According to HSE06 hybrid DFT, a neutral Au antisite on the Mg site (AuMg) (site 2 of 5) in AuIn$_{3}$Mg$_{12}$ in P4/mmm (32-atom cell, from the pure elements) (remark: doubtful: it includes the strain energy of another functional's geometry) has an E$_{f}$ of -0.75 eV.

At the r2SCAN meta-GGA level, a neutral Se vacancy in CuAlSeTe in I212121 (32-atom cell, from the pure elements) shows an E$_{f}$ of 3.36 eV.

At the HSE06 hybrid DFT level, a neutral Pt vacancy in PtCuAl2 in Fm-3m (32-atom cell, from the pure elements) (remark: doubtful: it includes the strain energy of another functional's geometry) shows an E$_{f}$ of 3.40 eV.

According to r2SCAN meta-GGA, a neutral Si vacancy in HfTa3Si2 in Fmm2 (36-atom cell, from the pure elements) has an E$_{f}$ of 3.74 eV.

According to MACE-MPA-0 (machine-learned potential), a neutral Rh-on-Ga antisite (5-fold site) in La2Rh4Ga3Al in P-4m2 (30-atom cell, from the pure elements) has an E$_{f}$ of 1.66 eV.

According to r2SCAN+SOC, a neutral Au vacancy (VAu) (next to 6 In and 3 Sc) in AuInSc in P$\bar{6}$2m (27-atom cell, from the pure elements) (remark: doubtful: it includes the strain energy of another functional's geometry) has an E$_{f}$ of 1.11 eV.

According to DFT-LDA, a neutral Rh vacancy in Ti2RhSi2 in P4/mbm (30-atom cell, from the pure elements) (remark: doubtful: it includes the strain energy of another functional's geometry) has an E$_{f}$ of 3.77 eV.

According to HSE06 hybrid DFT, neutral interstitial O ($\mathrm{O_{i}}$) in CsF$_{5}$Pb$_{2}$ in I4/mmm (32-atom cell, from the pure elements) has an E$_{f}$ of 1.45 eV.